bare Ru(0001) versus amorphous SiO2 with 4.1 Si-CH3 per nm², initial uptake of (1-ethyl-1,4-cyclohexadiene)(ethylbenzene)ruthenium with no inhibitor, precursor at 10 Pa
functional: transition-state theory on r²SCAN+rVV10 (no better than guessing on published processes)
remark: this method missed its lab check on sticking probabilities; first steps on ideal surfaces, not a film's selectivity; one patch of a glass that a learned potential made; the slab may have a lower form; this approach missed its lab check on selectivity; uptake on Ru(0001) may be too high; uptake on methylated SiO2 is rough
log10 of the uptake rate on Ru(0001) over that on methylated SiO2 (150 °C): 35.7
log10 of the uptake rate on Ru(0001) over that on methylated SiO2 (250 °C): 30.4
log10 of the uptake rate on Ru(0001) over that on methylated SiO2 (350 °C): 26.8